First-principles data

Task: estimate the sX-LDA result for ordered Sn0.6Ge0.4S0.4Se1.6 (space group No. 8).
Answer: theoretical minimum direct band gap 0.681 eV

Q: What does AM05 give for the (100) surface of Na2LiPSe4 (space group No. 82) (thickness t = 14.2 Å)?
A: The theoretical minimum direct band gap is 1.802 eV.

Task: estimate the HSE06+D3 result for WMoSSe3 (space group Pmc21).
Answer: theoretical minimum direct band gap 1.846 eV

Q: What does hybrid DFT (HSE06) give for the (110) surface of Sc2Zr2O7 (space group C2/m) (10.6 Å film) (remark: doubtful: the cells may differ in a second way, such as a distortion that only some of them made, so their differences needn't come from the stated change)?
A: The theoretical minimum direct band gap is 5.580 eV.

Q: What does hybrid DFT (HSE06) give for the (11-20) surface of Sr3SSe2 (space group No. 164) (thickness t = 4.3 Å)?
A: The theoretical minimum direct band gap is 3.287 eV.

Task: estimate the hybrid DFT (HSE06) result for SbTeSe (space group No. 12).
Answer: theoretical minimum direct band gap 0.833 eV

Q: What does mBEEF give for a sheet of PbGe2Br6 (space group C2/m) (3 layers)?
A: The theoretical minimum direct band gap is 2.890 eV.

Task: estimate the hybrid DFT (HSE06) result for the (001) surface of Lu2TiO5 (space group No. 63) (thickness t = 5.1 Å).
Answer: theoretical minimum direct band gap 4.357 eV

Task: estimate the GW (G0W0 from r2SCAN) result for AgBO2 (space group C2/c).
Answer: theoretical minimum direct band gap 3.606 eV

Task: estimate the sX-LDA result for the (110) surface of InGa2AlO6 (space group C2/c) (13.0 Å film).
Answer: theoretical minimum direct band gap 3.507 eV

Q: What does HISS give for CdClI (space group No. 11)?
A: The theoretical minimum direct band gap is 3.995 eV.

Q: What does HISS+SOC give for a two-dimensional crystal of InSb3S6 (space group No. 11) (1-layer)?
A: The theoretical minimum direct band gap is 2.157 eV.

Q: What does DFT (r2SCAN) give for the (100) surface of K2HOBr (space group No. 11) (thickness t = 19.0 Å)?
A: The theoretical minimum direct band gap is 4.091 eV.

Task: estimate the r2SCAN+D3(BJ) result for La2SeF2Cl2 (space group No. 166).
Answer: theoretical minimum direct band gap 3.054 eV

Q: What does hybrid DFT (HSE06) give for ordered Mg0.5Cd0.5S0.75Se0.25 (space group No. 8)?
A: The theoretical minimum direct band gap is 2.780 eV.

Task: estimate the DFT-PBEsol result for the (111) surface of vacancy-ordered double perovskite rubidium hexachlorozirconate (space group No. 225) (thickness t = 11.7 Å).
Answer: theoretical minimum direct band gap 3.643 eV

Q: What does HISS give for the (11-20) surface of ordered LiBa0.5Sr0.5Sb (space group No. 164) (thickness t = 4.8 Å)?
A: The theoretical minimum direct band gap is 1.384 eV.

Q: What does HISS give for the (11-20) surface of MgZn2P2 (space group No. 164) (thickness t = 5.9 Å)?
A: The theoretical minimum direct band gap is 1.606 eV.

Task: estimate the hybrid DFT (HSE06) result for the (100) surface of SnHg3Se4 (space group No. 121) (thickness t = 6.3 Å).
Answer: theoretical minimum direct band gap 2.350 eV

Q: What does hybrid DFT (HSE06) give for the (11-20) surface of NaLiZnTe2 (space group No. 156) (thickness t = 13.3 Å)?
A: The theoretical minimum direct band gap is 2.429 eV.

Q: What does r2SCAN+D3(BJ) give for ordered GaSe0.75S0.25 (space group No. 12)?
A: The theoretical minimum direct band gap is 1.617 eV.

Task: estimate the hybrid DFT (HSE06) result for a (100)-oriented film of Y2NBi (approximately 11 Å thick, indexed in the ordered unit cell, with Lu on the outermost Y sites) (remark: doubtful: the k-points may have missed a band edge, or a crossing of bands).
Answer: theoretical minimum direct band gap 0.160 eV

Task: estimate the hybrid DFT (HSE06) result for the (001) surface of RbCdGeAs2 (space group P-1) (12.2 Å film).
Answer: theoretical minimum direct band gap 1.704 eV

Q: What does DFT-PBEsol give for the (001) surface of thallium triiodide (space group No. 62) (thickness t = 4.8 Å)?
A: The theoretical minimum direct band gap is 1.901 eV.